Calculations on the O atom (of those within 4 Å) whose 1s level changes most at an O vacancy holding one H (charge -1; with two electrons trapped on metals) in a-In-Zn-O (cation ratio In:Zn = 1:5) with LAK ΔSCF on r²SCAN geometries (remark: not checked against measurements; a learned potential made the glass; without the cell's charged background, about 0.2 eV higher per unit of positive charge; most sites may ionize in a larger cell; some sites include a lasting rearrangement of the glass; most sites are probably less stable than at charge +1) yield a core-level O 1s binding-energy shift (relative to its element's mean in the defect-free film, mean over 19 sites) of -0.41 eV, a core-level O 1s binding-energy shift (relative to its element's mean in the defect-free film, lowest of 19 sites) of -0.84 eV, a core-level O 1s binding-energy shift (relative to its element's mean in the defect-free film, highest of 19 sites) of 0.20 eV, a core-level O 1s binding-energy shift (relative to its element's mean in the defect-free film, mean over the 4 sites where it's bonded to 2 In and 2 Zn) of -0.55 eV, a core-level O 1s binding-energy shift (relative to its element's mean in the defect-free film, mean over the 7 sites where it's bonded to 1 In and 3 Zn) of -0.35 eV and a core-level O 1s binding-energy shift (relative to its element's mean in the defect-free film, mean over the 6 sites where it's bonded to 4 Zn) of -0.32 eV. With r²SCAN ΔSCF on r²SCAN+rVV10 geometries, we obtain for an O atom (bonded to C, and to Hf of the surface) of intact adsorbed HCHO on hydroxylated monoclinic HfO₂(1̄11) surface (2.3 terminal OH/nm², 2.3 bridging OH/nm²) (adsorbed at an areal density of 0.76/nm²) (remark: not checked against measurements; a bond of the surface opens) a core-level O 1s binding-energy shift (relative to O bonded to C in gaseous HCHO) of -3.63 eV, an initial-state part of the O 1s shift (relative to O bonded to C in gaseous HCHO) of -1.11 eV and a final-state (screening) part of the O 1s shift (relative to O bonded to C in gaseous HCHO) of -2.52 eV. With PBEsol ΔSCF on HSE06 geometries, we obtain for an O atom (bonded to 1 H at 0.96 Å, 1 Ga at 2.17 Å, 1 Zn at 2.19 Å and 1 In at 2.28 Å; bonded to the added H; 1.0 Å into the amorphous InGaZnO4 from the interface) at an O vacancy with added H and F (charge +2; 0.1 Å into the amorphous Al2O3 from the interface) in a stack of amorphous Al2O3 on amorphous InGaZnO4 (remark: atoms' shifts narrowly missed their lab check; one small model of the interface; includes a wider rearrangement of the stack) a core-level O 1s binding-energy shift (relative to the same atom without the defect) of 2.19 eV, an initial-state part of the O 1s shift (relative to the same atom without the defect) of 1.57 eV and a final-state (screening) part of the O 1s shift (relative to the same atom without the defect) of 0.62 eV. Calculations on an O atom (of a hydroxyl; neighbours Zn at 1.99 Å (which has 4 O), Zn at 2.01 Å (4 O), Zn at 2.03 Å (5 O); H at 0.985 Å; 0.99 Å from the defect) at interstitial H (charge +1; as a hydroxyl; nearest metals Zn at 2.4 Å, Zn at 2.4 Å, Zn at 2.4 Å, Ga at 2.6 Å and Zn at 2.8 Å) in a-Ga-Zn-O (cation ratio Ga:Zn = 1:2) with HSE06 ΔSCF on r²SCAN geometries (remark: a learned potential made the glass; includes a lasting rearrangement of the glass; without the cell's charged background, about 0.2 eV higher per unit of positive charge) yield a core-level O 1s binding-energy shift (relative to its element's mean in the defect-free film) of 0.77 eV. Calculations on an O atom (neighbours Ga at 1.84 Å (which has 4 O), Zn at 1.86 Å (4 O), Zn at 1.94 Å (4 O); 2.43 Å from the defect) at an O vacancy with one H 2.1 Å away (charge -1; as H on metal; the missing O was bonded to 1 Ga and 3 Zn; the metals nearest to the vacant site are Ga at 1.7 Å, Zn at 1.8 Å, Zn at 2.0 Å, Zn at 2.6 Å and Zn at 2.7 Å) in amorphous InGaZnO₄ generated with a cooling rate of 270 K/ps with r²SCAN ΔSCF (remark: not checked against measurements; a learned potential made the glass; it may ionize in a larger cell; metals trap two of the electrons, and in HSE06 such forms are almost never as stable as charge +1; includes a lasting rearrangement of the glass; without the cell's charged background, about 0.2 eV higher per unit of positive charge) yield a core-level O 1s binding-energy shift (relative to its element's mean in the defect-free film) of -0.15 eV. With HSE06 ΔSCF on r²SCAN+rVV10 geometries, we obtain for an O atom (in CHO2; bonded to C, and to 2 Y of the surface) of reacted HCOOH (split into CHO2 (on Y) and H (on O)) on bare bixbyite Y2O3(111) (coverage 0.52 per nm²) (remark: not checked against measurements; other products may be lower) a core-level O 1s binding-energy shift (relative to O bonded to C in gaseous HCOOH) of -1.84 eV. Calculations on an O atom (neighbours Ga at 1.85 Å (which has 4 O), Ga at 1.87 Å (4 O), Ga at 1.97 Å (5 O)) (the higher in initial-state shift of 2 such) in a-Ga-Zn-O (cation ratio Ga:Zn = 2:1) (non-defective cell, melt-quench realization 3) with LAK ΔSCF on r²SCAN geometries (remark: not checked against measurements; a learned potential made the glass) yield a core-level O 1s binding-energy shift (relative to its element's mean in the defect-free film) of 0.74 eV. Calculations on an O atom (of a hydroxyl; neighbours Zn at 2.00 Å (which has 5 O), In at 2.26 Å (6 O), In at 2.33 Å (6 O); H at 0.979 Å; 0.98 Å from the defect) at an O vacancy holding two H (charge +2; as one H on metal and a hydroxyl; the missing O was bonded to 3 In and 1 Ga; nearest metals Ga at 1.8 Å, In at 2.2 Å, In at 2.5 Å, In at 2.8 Å and In at 3.6 Å) in a-In–Ga–Zn–O with cation ratio In:Ga:Zn = 10:1:1 with LAK ΔSCF on r²SCAN geometries (remark: a learned potential made the glass; includes a lasting rearrangement of the glass; without the cell's charged background, about 0.2 eV higher per unit of positive charge) yield a core-level O 1s binding-energy shift (relative to its element's mean in the defect-free film) of 1.64 eV. With HSE06 ΔSCF, we obtain for an O atom (bonded to 3 Hf at 2.13 to 2.23 Å; 2.4 Å from the defect's centre; 2.5 Å into the amorphous HfO2 from the interface) at an O vacancy (charge 0; 0.4 Å into the amorphous HfO2 from the interface) in a stack of amorphous HfO₂ on an amorphous In₃GaZn₂O₈ substrate (remark: atoms' shifts narrowly missed their lab check; one small model of the interface) a core-level O 1s binding-energy shift (relative to the mean line inside the amorphous HfO2 without the defect) of -0.09 eV. With LAK ΔSCF on r²SCAN geometries, we obtain for an O atom (neighbours Zn at 1.96 Å (which has 4 O), Zn at 1.99 Å (4 O), In at 2.17 Å (6 O), In at 2.21 Å (5 O); 2.61 Å from the defect) at interstitial H (charge -1; as H on metal; nearest metals Zn at 1.8 Å, In at 2.0 Å, Zn at 2.8 Å, Zn at 3.0 Å and In at 3.0 Å) in a-In-Zn-O (cation ratio In:Zn = 1:2) (remark: not checked against measurements; a learned potential made the glass; usually not the lowest form at this charge; without the cell's charged background, about 0.2 eV higher per unit of positive charge) a core-level O 1s binding-energy shift (relative to its element's mean in the defect-free film) of -0.58 eV. With r²SCAN ΔSCF on HSE06 geometries, we obtain for an O atom (bonded to 1 H at 0.98 Å and 2 Hf at 2.11 to 2.18 Å; bonded to the added H; 5.2 Å into the amorphous HfO2 from the interface) at interstitial H (charge +1; 5.7 Å into the amorphous HfO2 from the interface) in a stack of amorphous HfO₂ on an amorphous InGa₃Zn₂O₈ substrate (remark: atoms' shifts narrowly missed their lab check; one small model of the interface; includes a wider rearrangement of the stack) a core-level O 1s binding-energy shift (relative to the mean line inside the amorphous HfO2 without the defect) of 1.57 eV. With LAK ΔSCF on r²SCAN geometries, we obtain for an O atom (of a hydroxyl; neighbours In at 2.13 Å (which has 5 O), Zn at 2.25 Å (4 O), In at 2.28 Å (6 O); H at 1.018 Å; 1.02 Å from the defect) at interstitial H (charge +1; as a hydroxyl; nearest metals In at 2.5 Å, In at 2.6 Å, Zn at 2.7 Å, In at 2.8 Å and Zn at 2.9 Å) in a-In-Zn-O (cation ratio In:Zn = 2:1) (remark: a learned potential made the glass; without the cell's charged background, about 0.2 eV higher per unit of positive charge) a core-level O 1s binding-energy shift (relative to its element's mean in the defect-free film) of 1.53 eV.